Computed values

amorphous Ga-Zn oxide (Ga:Zn = 5:1), Ga atom (bonded to 5 O; 2.90 Å from the defect) at an O vacancy holding two H (charge +2; as one H on metal and a hydroxyl; the missing O was bonded to 3 Ga; nearest metals Ga at 1.6 Å, Ga at 2.6 Å, Ga at 3.0 Å, Ga at 3.3 Å and Ga at 3.3 Å) / r²SCAN (remark: not checked against measurements; a learned potential made the glass; without the cell's charged background, about 0.2 eV higher per unit of positive charge; with the core hole its sign may differ) / Ga 1s XPS binding energy shift (initial-state approximation) referenced to the mean of all Ga sites in the defect-free film: 0.35 eV / defect-induced initial-state shift in the Ga 1s binding energy of the same atom: 0.30 eV
amorphous In-Ga-O with In:Ga = 1:1, Ga atom (neighbours O at 1.84, 1.92, 1.95 and 2.09 Å; H at 1.63 Å; nearest metal Ga at 3.02 Å; 1.63 Å from the defect) at an O vacancy holding two H (charge 0; as two H on metals; the missing O was bonded to 2 In and 1 Ga; nearest metals Ga at 1.7 Å, In at 2.2 Å, In at 2.2 Å, In at 3.6 Å and Ga at 3.7 Å) / r²SCAN (remark: not checked against measurements; a learned potential made the glass; with the core hole its sign may differ) / Ga 1s XPS binding energy shift (initial-state approximation) referenced to the mean of all Ga sites in the defect-free film: -0.01 eV / defect-induced initial-state shift in the Ga 1s binding energy of the same atom: 0.07 eV
amorphous In-Ga oxide (In:Ga = 1:5), Ga atom (bonded to 4 O; 3.59 Å from the defect) (the lower in shift of 2 such) at an O vacancy holding one H (charge +1; as H on metal; the missing O was bonded to 3 Ga; nearest metals Ga at 1.9 Å, Ga at 2.1 Å, Ga at 2.4 Å, Ga at 3.4 Å and Ga at 3.6 Å) / r²SCAN (remark: not checked against measurements; a learned potential made the glass; includes a lasting rearrangement of the glass; without the cell's charged background, about 0.2 eV higher per unit of positive charge; with the core hole its sign may differ) / Ga 1s XPS binding energy shift (initial-state approximation) referenced to the mean of all Ga sites in the defect-free film: 0.04 eV / defect-induced initial-state shift in the Ga 1s binding energy of the same atom: 0.08 eV
amorphous In-Ga oxide (In:Ga = 1:2), Ga atom (bonded to 4 O; 3.59 Å from the defect) at an O vacancy (charge +2; the missing O was bonded to 1 In and 2 Ga; nearest metals In at 2.4 Å, Ga at 2.5 Å, Ga at 2.6 Å, Ga at 2.8 Å and Ga at 3.2 Å) / r²SCAN (remark: not checked against measurements; a learned potential made the glass; includes a lasting rearrangement of the glass; without the cell's charged background, about 0.2 eV higher per unit of positive charge; with the core hole its sign may differ) / Ga 1s XPS binding energy shift (initial-state approximation) referenced to the mean of all Ga sites in the defect-free film: 0.23 eV / defect-induced initial-state shift in the Ga 1s binding energy of the same atom: 0.06 eV
non-crystalline Ga<sub>2</sub>O<sub>3</sub>, Ga atom (neighbours O at 1.84, 1.86, 1.90 and 1.93 Å; nearest metal Ga at 2.84 Å; 2.55 Å from the defect) at an O vacancy (charge +2; the missing O was bonded to 3 Ga; nearest metals Ga at 2.3 Å, Ga at 2.3 Å, Ga at 2.5 Å, Ga at 3.1 Å and Ga at 3.1 Å) / r²SCAN (remark: not checked against measurements; a learned potential made the glass; without the cell's charged background, about 0.2 eV higher per unit of positive charge; with the core hole its sign may differ) / Ga 1s XPS binding energy shift (initial-state approximation) referenced to the mean of all Ga sites in the defect-free film: 0.67 eV / defect-induced initial-state shift in the Ga 1s binding energy of the same atom: 0.94 eV
amorphous In-Ga-Zn oxide (In:Ga:Zn = 1:2:1), Ga atom (bonded to 5 O; 3.50 Å from the defect) at an O vacancy with one H 3.9 Å away (charge -1; as H on metal; the missing O was bonded to 2 Ga and 1 Zn; the metals nearest to the vacant site are Ga at 1.3 Å, Ga at 2.1 Å, In at 2.1 Å, Ga at 3.3 Å and Ga at 3.4 Å) / r²SCAN (remark: not checked against measurements; a learned potential made the glass; metals trap two of the electrons, and in HSE06 such forms are almost never as stable as charge +1; without the cell's charged background, about 0.2 eV higher per unit of positive charge; with the core hole its sign may differ) / Ga 1s XPS binding energy shift (initial-state approximation) referenced to the mean of all Ga sites in the defect-free film: 0.21 eV / defect-induced initial-state shift in the Ga 1s binding energy of the same atom: -0.09 eV
a-In–Ga–Zn–O with cation ratio In:Ga:Zn = 1:4:1, Ga atom (bonded to 4 O; 3.88 Å from the defect) at an O vacancy holding one H (charge -1; as H on metal; the missing O was bonded to 1 In and 2 Ga; nearest metals In at 1.7 Å, Ga at 1.9 Å, Ga at 1.9 Å, Ga at 3.2 Å and Ga at 3.6 Å) / r²SCAN (remark: not checked against measurements; a learned potential made the glass; metals trap two of the electrons, and in HSE06 such forms are almost never as stable as charge +1; without the cell's charged background, about 0.2 eV higher per unit of positive charge; with the core hole its sign may differ) / Ga 1s XPS binding energy shift (initial-state approximation) referenced to the mean of all Ga sites in the defect-free film: -0.24 eV / defect-induced initial-state shift in the Ga 1s binding energy of the same atom: -0.13 eV